First-principles data

Compound, Case, Method, C_Q(⁶⁹Ga) [MHz], η_EFG, net spin within the atom's Voronoi cell [electrons], s-projected spin magnetization within the atom's PAW sphere [electrons], p-projected spin magnetization within the atom's PAW sphere [electrons], d-projected spin magnetization within the atom's PAW sphere [electrons]
GaN, "defect pair of an Al-on-Ga substitution and a Mn-on-Ga substitution, charge -1, spin 5/2, about C1 symmetry, nucleus: Ga with 4 N at 1.91 to 1.96 Å, 3.18 Å from the atom with the most spin", HSE06, -10.6, 0.02, 0.007, 0.002, 0.002, 0.002